First-principles data

YAg2In, (110)-oriented slab, film thickness ~10 Å | DFT-PBEsol | work function: 3.87 eV
Ti2Au(001) surface in No. 139, 22.3-Å-thick slab | DFT-HSE06 | work function: 4.24 eV
Au6Ag5Ge(001) surface in No. 71, 18.3-Å-thick slab | DFT-HSE06 | work function: 4.44 eV
CrZrCN in R3m, (11-20) surface, 6.3 Å film | DFT-r2SCAN (remark: not the ground state; doubtful) | work function: 3.16 eV
Ti3Rh(001) surface in No. 63, 8.8-Å-thick slab | DFT-HSE06 | work function: 4.31 eV
Y4CuZn2Ga in R-3m, (11-20) surface, 4.9 Å film | DFT (LDA) | work function: 3.55 eV
Ir2Rh, (001)-oriented slab, roughly 11 Å in thickness, outermost Rh sites occupied by Ag | HSEsol | work function: 5.22 eV
NbVMo3(010) surface in No. 63, 15.6-Å-thick slab | SG4 | work function: 3.73 eV
Ti3Sb(101) surface in No. 140, 7.0-Å-thick slab | DFT-PBEsol | work function: 3.64 eV
La4Ga2Al(10-11) surface in No. 166, 13.3-Å-thick slab | DFT-PBEsol | work function: 2.83 eV
CaLaS2, (110) film, about 12 Å thick ({100} on the underlying cubic axes) | PBEsol+SOC | work function: 2.11 eV
ZrCo2Ni4, (101)-oriented slab, ~11 Å thick, indexed on the ordered crystal's axes, outermost Ni replaced by Pd | DFT-HSE06 (remark: doubtful) | work function: 4.46 eV
Pt2Pd2Ni5(100) surface in No. 12, 10.4-Å-thick slab | HISS | work function: 4.53 eV
NbWSnS6 in No. 8, two-dimensional structure, 2-layer | HSE06+D3(BJ) | work function: 5.95 eV
YAsSe(010) surface in No. 62, 9.6-Å-thick slab | DFT-r2SCAN | work function: 4.83 eV
Ba2As, (100)-oriented slab, film thickness ~10 Å | DFT-r2SCAN | work function: 2.03 eV
Mg2LaPd(001) surface in No. 63, 12.4-Å-thick slab | DFT-HSE06 | work function: 3.25 eV
CaMgAl(10-10) surface in No. 189, 13.5-Å-thick slab | SG4 | work function: 3.01 eV
Ir3Co4(11-20) surface in No. 160, 6.6-Å-thick slab | BEEF-vdW | work function: 4.80 eV
W2Al(11-20) surface in No. 164, 11.1-Å-thick slab | DFT-HSE06 | work function: 5.00 eV
Mn2Rh3Ge(11-20) surface in No. 164, 8.5-Å-thick slab | BEEF-vdW | work function: 4.83 eV
Ti5Si(100) surface in No. 65, 7.8-Å-thick slab | DFT-PBEsol | work function: 4.05 eV
CaIn3Bi2 in C2/c, (100) surface, 10.6 Å film | DFT-HSE06 | work function: 4.12 eV
Pt2Ni(001) surface in No. 141, 11.4-Å-thick slab | DFT-PBEsol | work function: 5.50 eV